Calculated properties

With HSE06, we obtain for a regular Si-O bond near the interface of amorphous SiO2 on β-Ga2O3(-201) (1.7 Å into the amorphous SiO2 from interface 1, total charge 0, reaction: Si-O + a free H atom → Si• + H-O) (remark: one path at one site in one model; the bonds that change differ from those named; an end point may not be fully relaxed; a higher saddle may be missing; more than one step, with one saddle converged; not checked against measurements) a TS energy relative to the neutral site and a gas-phase H atom of 1.18 eV.